Crystal, Symmetry, Functional, Volume [Å³ per atom]
Ac2O2BrCl, "P4mm, #99", LDA, 21